Computed values

crystal, space group, functional, result
Ga₃Mg₈Zn₂, Cmmm, r2SCAN, ρλ figure of merit along the worst transport axis 19.5 ×10⁻¹⁶ Ω m²
Pd₃Si, I4̄, r2SCAN, ρλ figure of merit along the worst transport axis 17.8 ×10⁻¹⁶ Ω m²
PbHgO, P4/nmm, r2SCAN+rVV10, ρλ figure of merit along the worst transport axis 436 ×10⁻¹⁶ Ω m²
TiV₂W₅, I4/mmm, r2SCAN, ρλ figure of merit along the worst transport axis 6.52 ×10⁻¹⁶ Ω m²
Ag₃PdSr, P2₁/m, r2SCAN, ρλ figure of merit along the worst transport axis 23.0 ×10⁻¹⁶ Ω m²
Cu₂Ga₃NiSc₂Zr, Amm2, r2SCAN, ρλ figure of merit along the worst transport axis 57.6 ×10⁻¹⁶ Ω m²
GeRu₂Sc, P4/mmm, r2SCAN, ρλ figure of merit along the worst transport axis 12.3 ×10⁻¹⁶ Ω m²
AcScZn2Al2, P-3m1, r2SCAN, ρλ figure of merit along the worst transport axis 45.1 ×10⁻¹⁶ Ω m²; charge-current spin polarization Pj -11 %
Cu₃Pt₄, R3, r2SCAN, ρλ figure of merit along the worst transport axis 17.4 ×10⁻¹⁶ Ω m²
In₂La₆NiRu, R3̄, r2SCAN, ρλ figure of merit along the worst transport axis 23.2 ×10⁻¹⁶ Ω m²
CoP4, P21/c, r2SCAN, ρλ figure of merit along the worst transport axis 409 ×10⁻¹⁶ Ω m²
MgPd₄Pt, Cmmm, r2SCAN, ρλ figure of merit along the worst transport axis 12.5 ×10⁻¹⁶ Ω m²